DFT results

r2SCAN meta-GGA predicts that Au6Cu2Ge (C2/m, monoclinic) has an unscreened free-carrier plasma energy ħω_p of 6.33 eV, a lowest of the three principal unscreened plasma energies of 5.96 eV, a negative of the ratio of the real to the imaginary part of the permittivity at 633 nm of 0.96, a solar absorptance of an opaque sample of 28 %, a visible transmittance T_vis at a film thickness of 10 nm of 30 % and a spectral width of the hyperbolic regime of 0.00 eV.
r2SCAN meta-GGA gives ZrAl3-type InPd3 (I4/mmm, tetragonal) an unscreened free-carrier plasma energy ħω_p of 3.26 eV, a lowest of the three principal unscreened plasma energies of 3.14 eV, a negative of the ratio of the real to the imaginary part of the permittivity at 633 nm of 0.57, a solar absorptance of an opaque sample of 34 %, a visible transmittance T_vis at a film thickness of 10 nm of 23 % and a spectral width of the hyperbolic regime of 0.00 eV.
r2SCAN meta-GGA gives CoS2 (Pa-3) an unscreened free-carrier plasma energy ħω_p of 2.52 eV, a solar absorptance of an opaque sample of 61 %, a visible transmittance T_vis at a film thickness of 10 nm of 39 % and a mean imaginary part of the interband dielectric function from 800 to 2500 nm of 12.
r2SCAN meta-GGA gives NbCo4Ni (F-43m) an unscreened free-carrier plasma energy ħω_p of 3.57 eV, an energy of the lowest-lying plasmon of 9.58 eV, a solar absorptance of an opaque sample of 37 %, a visible transmittance T_vis at a film thickness of 10 nm of 16 % and a mean imaginary part of the interband dielectric function from 800 to 2500 nm of 59.
r²SCAN+rVV10 predicts that La5P4F (I4, tetragonal) has an unscreened free-carrier plasma energy ħω_p of 3.32 eV, a lowest of the three principal unscreened plasma energies of 3.10 eV, an energy of the lowest-lying plasmon of 1.31 eV, a width of the transparency window above the plasmon of 0.37 eV, a solar absorptance of an opaque sample of 64 % and a visible transmittance T_vis at a film thickness of 10 nm of 56 %.
r2SCAN meta-GGA gives Pd2V (Immm, orthorhombic) an unscreened free-carrier plasma energy ħω_p of 3.72 eV, an energy of the lowest-lying plasmon of 9.65 eV, a solar absorptance of an opaque sample of 37 %, a visible transmittance T_vis at a film thickness of 10 nm of 12 % and a mean imaginary part of the interband dielectric function from 800 to 2500 nm of 47.
r2SCAN meta-GGA gives GaVRu2 (P4/mmm, tetragonal) an unscreened free-carrier plasma energy ħω_p of 4.04 eV, a lowest of the three principal unscreened plasma energies of 2.49 eV, an energy of the lowest-lying plasmon of 20.21 eV, a solar absorptance of an opaque sample of 42 %, a visible transmittance T_vis at a film thickness of 10 nm of 9 % and a spectral width of the hyperbolic regime of 0.11 eV.
r2SCAN meta-GGA gives In4AuPd15 (P4/mmm, tetragonal) an unscreened free-carrier plasma energy ħω_p of 4.25 eV, a lowest of the three principal unscreened plasma energies of 3.82 eV, a negative of the ratio of the real to the imaginary part of the permittivity at 633 nm of 0.28, a solar absorptance of an opaque sample of 34 %, a visible transmittance T_vis at a film thickness of 10 nm of 23 % and a spectral width of the hyperbolic regime of 0.00 eV.
r²SCAN+rVV10 gives Bi2PdRhSr (P2_1/m, monoclinic) an unscreened free-carrier plasma energy ħω_p of 3.99 eV, a lowest of the three principal unscreened plasma energies of 1.65 eV, an energy of the lowest-lying plasmon of 11.04 eV, a negative of the ratio of the real to the imaginary part of the permittivity at 633 nm of 0.37, a solar absorptance of an opaque sample of 42 % and a visible transmittance T_vis at a film thickness of 10 nm of 41 %.
r2SCAN meta-GGA predicts that Rh4La3Sb4 (Immm, orthorhombic) has an unscreened free-carrier plasma energy ħω_p of 2.36 eV, a lowest of the three principal unscreened plasma energies of 2.19 eV, an energy of the lowest-lying plasmon of 13.68 eV, a solar absorptance of an opaque sample of 52 %, a visible transmittance T_vis at a film thickness of 10 nm of 28 % and a spectral width of the hyperbolic regime of 0.00 eV.
r²SCAN+U gives YbUB2O6 (R-3, rhombohedral) an unscreened free-carrier plasma energy ħω_p of 0.46 eV, an energy of the lowest-lying plasmon of 0.33 eV, an interband absorption edge of 3.86 eV, a width of the transparency window above the plasmon of 3.54 eV, a solar absorptance of an opaque sample of 90 % and a visible transmittance T_vis at a film thickness of 10 nm of 97 %.
r2SCAN meta-GGA predicts that ZnNiSc (Cmcm, orthorhombic) has an unscreened free-carrier plasma energy ħω_p of 4.82 eV, a lowest of the three principal unscreened plasma energies of 4.28 eV, an energy of the lowest-lying plasmon of 13.58 eV, a negative of the ratio of the real to the imaginary part of the permittivity at 633 nm of 0.23, a solar absorptance of an opaque sample of 39 % and a visible transmittance T_vis at a film thickness of 10 nm of 30 %.
r2SCAN meta-GGA predicts that AgPd8Ba3 (R3m, rhombohedral) has an unscreened free-carrier plasma energy ħω_p of 2.58 eV, a lowest of the three principal unscreened plasma energies of 2.37 eV, an energy of the lowest-lying plasmon of 8.72 eV, a solar absorptance of an opaque sample of 51 %, a visible transmittance T_vis at a film thickness of 10 nm of 26 % and a spectral width of the hyperbolic regime of 0.00 eV.
r2SCAN meta-GGA gives AgZr2C (R-3m, rhombohedral) an unscreened free-carrier plasma energy ħω_p of 3.33 eV, a lowest of the three principal unscreened plasma energies of 2.30 eV, an energy of the lowest-lying plasmon of 13.75 eV, a negative of the ratio of the real to the imaginary part of the permittivity at 633 nm of 0.25, a solar absorptance of an opaque sample of 47 % and a visible transmittance T_vis at a film thickness of 10 nm of 47 %.
r2SCAN meta-GGA gives SnTiHfC (P6_3mc, hexagonal) an unscreened free-carrier plasma energy ħω_p of 4.86 eV, a lowest of the three principal unscreened plasma energies of 3.41 eV, an energy of the lowest-lying plasmon of 16.96 eV, a solar absorptance of an opaque sample of 47 %, a visible transmittance T_vis at a film thickness of 10 nm of 26 % and a spectral width of the hyperbolic regime of 0.00 eV.
r2SCAN meta-GGA gives Al2In3Zr3 (P-62m, hexagonal) an unscreened free-carrier plasma energy ħω_p of 2.83 eV, a lowest of the three principal unscreened plasma energies of 1.39 eV, an energy of the lowest-lying plasmon of 14.61 eV, a solar absorptance of an opaque sample of 47 %, a visible transmittance T_vis at a film thickness of 10 nm of 21 % and a spectral width of the hyperbolic regime of 0.00 eV.
r2SCAN meta-GGA gives MoNb6 (C2/m, monoclinic) an unscreened free-carrier plasma energy ħω_p of 7.09 eV, a lowest of the three principal unscreened plasma energies of 6.43 eV, an energy of the lowest-lying plasmon of 10.81 eV, a negative of the ratio of the real to the imaginary part of the permittivity at 633 nm of 0.15, a solar absorptance of an opaque sample of 31 % and a visible transmittance T_vis at a film thickness of 10 nm of 19 %.
r2SCAN meta-GGA predicts that GaZnAgSc (F-43m, cubic) has an unscreened free-carrier plasma energy ħω_p of 5.09 eV, an energy of the lowest-lying plasmon of 12.81 eV, a negative of the ratio of the real to the imaginary part of the permittivity at 633 nm of 0.15, a solar absorptance of an opaque sample of 44 %, a visible transmittance T_vis at a film thickness of 10 nm of 28 % and a mean imaginary part of the interband dielectric function from 800 to 2500 nm of 20.
r2SCAN meta-GGA gives Zn2TcZr3 (P4/mmm, tetragonal) an unscreened free-carrier plasma energy ħω_p of 3.45 eV, a lowest of the three principal unscreened plasma energies of 2.33 eV, an energy of the lowest-lying plasmon of 15.20 eV, a solar absorptance of an opaque sample of 46 %, a visible transmittance T_vis at a film thickness of 10 nm of 19 % and a spectral width of the hyperbolic regime of 0.00 eV.
r2SCAN meta-GGA gives RuRh3Al4 (Pmmm) an unscreened free-carrier plasma energy ħω_p of 4.88 eV, a lowest of the three principal unscreened plasma energies of 4.80 eV, an energy of the lowest-lying plasmon of 19.92 eV, a solar absorptance of an opaque sample of 47 %, a visible transmittance T_vis at a film thickness of 10 nm of 30 % and a spectral width of the hyperbolic regime of 0.00 eV.
r2SCAN meta-GGA gives Pt3Ti5O (P6_3/mcm, hexagonal) an unscreened free-carrier plasma energy ħω_p of 2.73 eV, a lowest of the three principal unscreened plasma energies of 2.17 eV, an energy of the lowest-lying plasmon of 12.06 eV, a negative of the ratio of the real to the imaginary part of the permittivity at 633 nm of 0.02, a solar absorptance of an opaque sample of 43 % and a visible transmittance T_vis at a film thickness of 10 nm of 23 %.
r2SCAN meta-GGA predicts that Sr2RhPt3Sn4 (P-4m2) has an unscreened free-carrier plasma energy ħω_p of 4.25 eV, a lowest of the three principal unscreened plasma energies of 2.57 eV, an energy of the lowest-lying plasmon of 12.28 eV, a negative of the ratio of the real to the imaginary part of the permittivity at 633 nm of 0.71, a solar absorptance of an opaque sample of 37 % and a visible transmittance T_vis at a film thickness of 10 nm of 37 %.
r2SCAN meta-GGA predicts that Al14ZnSi (Amm2, orthorhombic) has an unscreened free-carrier plasma energy ħω_p of 9.08 eV, a lowest of the three principal unscreened plasma energies of 8.77 eV, an energy of the lowest-lying plasmon of 16.14 eV, a negative of the ratio of the real to the imaginary part of the permittivity at 633 nm of 2.4, a solar absorptance of an opaque sample of 9 % and a visible transmittance T_vis at a film thickness of 10 nm of 7 %.
r2SCAN meta-GGA gives Co2Fe (P-3m1, trigonal) an unscreened free-carrier plasma energy ħω_p of 7.45 eV, an energy of the lowest-lying plasmon of 8.78 eV, a negative of the ratio of the real to the imaginary part of the permittivity at 633 nm of 0.16, a solar absorptance of an opaque sample of 34 %, a visible transmittance T_vis at a film thickness of 10 nm of 27 % and a spectral width of the hyperbolic regime of 0.00 eV.
r2SCAN meta-GGA gives Ni2SrP4 (Fddd, orthorhombic) an unscreened free-carrier plasma energy ħω_p of 2.88 eV, a lowest of the three principal unscreened plasma energies of 2.47 eV, an energy of the lowest-lying plasmon of 17.70 eV, a solar absorptance of an opaque sample of 55 %, a visible transmittance T_vis at a film thickness of 10 nm of 34 % and a spectral width of the hyperbolic regime of 0.00 eV.
r2SCAN meta-GGA predicts that InAu2Ca3 (P4/mmm, tetragonal) has an unscreened free-carrier plasma energy ħω_p of 5.75 eV, a lowest of the three principal unscreened plasma energies of 4.65 eV, an energy of the lowest-lying plasmon of 10.86 eV, a negative of the ratio of the real to the imaginary part of the permittivity at 633 nm of 1.3, a solar absorptance of an opaque sample of 29 % and a visible transmittance T_vis at a film thickness of 10 nm of 53 %.
r2SCAN meta-GGA gives Sc4CSe2S (P2/m, monoclinic) an unscreened free-carrier plasma energy ħω_p of 3.11 eV, a lowest of the three principal unscreened plasma energies of 2.50 eV, an energy of the lowest-lying plasmon of 18.73 eV, a solar absorptance of an opaque sample of 63 %, a visible transmittance T_vis at a film thickness of 10 nm of 52 % and a spectral width of the hyperbolic regime of 0.06 eV.
r2SCAN meta-GGA gives La2Pt6AlGe (C2/m) an unscreened free-carrier plasma energy ħω_p of 2.97 eV, a lowest of the three principal unscreened plasma energies of 2.52 eV, an energy of the lowest-lying plasmon of 11.22 eV, a solar absorptance of an opaque sample of 42 %, a visible transmittance T_vis at a film thickness of 10 nm of 21 % and a spectral width of the hyperbolic regime of 0.00 eV.
r2SCAN meta-GGA predicts that In5NiCa (P4/mmm, tetragonal) has an unscreened free-carrier plasma energy ħω_p of 5.58 eV, a lowest of the three principal unscreened plasma energies of 4.90 eV, an energy of the lowest-lying plasmon of 11.95 eV, a negative of the ratio of the real to the imaginary part of the permittivity at 633 nm of 0.54, a solar absorptance of an opaque sample of 29 % and a visible transmittance T_vis at a film thickness of 10 nm of 16 %.
r2SCAN meta-GGA gives Hf (P6_3/mmc, hexagonal) an unscreened free-carrier plasma energy ħω_p of 4.44 eV, a lowest of the three principal unscreened plasma energies of 3.67 eV, an energy of the lowest-lying plasmon of 17.10 eV, a negative of the ratio of the real to the imaginary part of the permittivity at 633 nm of 0.35, a solar absorptance of an opaque sample of 40 % and a visible transmittance T_vis at a film thickness of 10 nm of 32 %.
r2SCAN meta-GGA predicts that Pd2Cu2Ag7 (C2/m) has an unscreened free-carrier plasma energy ħω_p of 6.30 eV, a lowest of the three principal unscreened plasma energies of 5.96 eV, a negative of the ratio of the real to the imaginary part of the permittivity at 633 nm of 0.74, a solar absorptance of an opaque sample of 29 %, a visible transmittance T_vis at a film thickness of 10 nm of 36 % and a spectral width of the hyperbolic regime of 0.00 eV.
r2SCAN meta-GGA gives Zn3LaGe (Cmcm, orthorhombic) an unscreened free-carrier plasma energy ħω_p of 4.57 eV, a lowest of the three principal unscreened plasma energies of 4.17 eV, an energy of the lowest-lying plasmon of 13.55 eV, a solar absorptance of an opaque sample of 43 %, a visible transmittance T_vis at a film thickness of 10 nm of 22 % and a spectral width of the hyperbolic regime of 0.00 eV.